Calculated properties

TaNbP₂ [P3m1] by DFT (PBEsol) -> average DOS within approximately ±0.4 eV of the Fermi level 0.549 states/eV per atom
La₂BiAlO₆ [C2/m] by DFT (PBEsol) -> hole eff. mass (directional harmonic avg.) 2.041 mₑ
TaCo₂ [Fd3̄m] by DFT (LDA) -> average DOS within approximately ±0.2 eV of the Fermi level 1.486 states/eV per atom, spin polarization around the Fermi energy -3.15 %, maximum local spin moment 0.084 μ_B
chalcopyrite zinc germanium arsenide [I4̄2d], uniaxial strain ε = -3% along [001] by BLYP -> lowest zone-centre optic mode frequency (negative when imaginary) 72.97 cm⁻¹